DFT results

single Pt adatom at an A step (with a square microfacet) of Mg(0001) by RPBE (remark: the same calculation in r2SCAN+rVV10 missed its lab check on barriers; the adatom is metastable, as it's lower once it enters or rearranges the surface; it may sink or react before it hops) → hopping barrier on the upper terrace 0.204 eV, hopping barrier along the step's foot 0.761 eV
single Ru adatom at an A step (with a square microfacet) of Hf(0001) by r2SCAN+rVV10 (remark: this method missed its lab check on barriers; the slab's magnetism may be an artefact) → hopping barrier on the upper terrace 0.287 eV, hopping barrier along the step's foot 0.969 eV, barrier for descending the step by a hop, from its upper edge 0.587 eV, Ehrlich-Schwoebel barrier by a hop (descent saddle less terrace saddle) -0.028 eV, barrier for descending the step by exchange, from its upper edge 0.522 eV, Ehrlich-Schwoebel barrier by exchange (descent saddle less terrace saddle) -0.093 eV
single Ru adatom at an A step (with a square microfacet) of Au(111) by RPBE (remark: the same calculation in r2SCAN+rVV10 missed its lab check on barriers; the adatom is metastable, as it's lower once it enters or rearranges the surface) → hopping barrier on the upper terrace 0.185 eV, hopping barrier along the step's foot 0.638 eV, barrier for descending the step by a hop, from its upper edge 0.538 eV, Ehrlich-Schwoebel barrier by a hop (descent saddle less terrace saddle) 0.328 eV, barrier for descending the step by exchange, from its upper edge 0.005 eV, Ehrlich-Schwoebel barrier by exchange (descent saddle less terrace saddle) -0.205 eV
a single Au adatom at an A step (with a square microfacet) of Zn(0001) by r2SCAN+rVV10 (remark: this method missed its lab check on barriers) → hopping barrier on the upper terrace 0.101 eV, hopping barrier along the step's foot 0.377 eV, barrier for descending the step by a hop, from its upper edge 0.027 eV, Ehrlich-Schwoebel barrier by a hop (descent saddle less terrace saddle) -0.175 eV